Simulation summary

Formula & System & expt. & Theory & Mean lattice thermal conductivity at 300 K by the Boltzmann equation in HSE06 [W/(m K)] & Lattice thermal conductivity in its worst direction at 300 K by the Boltzmann equation in HSE06 [W/(m K)] & Ratio of the best direction's lattice thermal conductivity to the worst's at 300 K by the Boltzmann equation in HSE06 & Mean width of the phonons, as a share of their frequency, at 300 K by the Boltzmann equation in HSE06 [%] & Share of the lattice thermal conductivity that is tunnelling between modes at 300 K by the Boltzmann equation in HSE06 [%] & Mean lattice thermal conductivity in grains of 50 nm at 300 K by the Boltzmann equation in HSE06 [W/(m K)] \\
\hline
L21 Fe2VAl & temperature: 300, grain: 50 & thermal conductivity = 27 W/(m K) (Heusler, 300 K) & Boltzmann equation in the hybrid HSE06 & 104.89 & 104.89 & 1.00 & 0.10 & 0.00 & 38.82 \\